When ZrTaAlC in P-3m1 is calculated with HSE (remark: doubtful: it includes the strain energy of another functional's geometry), the ΔE relative to P63mc is 39.48 meV/atom.
We ran PET-MAD-S 1.6 (machine-learned potential) on CdZnS2 in P3m1 and found that its ΔE relative to P63mc is -0.52 meV/atom.
When TiTaAlC in P-3m1 is calculated with PET-OMAD-S (machine-learned potential), the ΔE relative to P63mc is 32.92 meV/atom.
We ran r²SCAN on BaO in F-43m and found that its ΔE relative to P63mc is -3.14 meV/atom.
We ran RPA@r2SCAN on SiC in P63/mmc and found that its ΔE relative to P63mc is 867.0 meV/atom.
When Sc2N in I4_1/amd is calculated with HSE (remark: doubtful: it includes the strain energy of another functional's geometry), the ΔE relative to P63mc is 13.83 meV/atom.
When BaPdO3 in P6_3/mmc is calculated with LDA, the ΔE relative to P63mc is 14.91 meV/atom.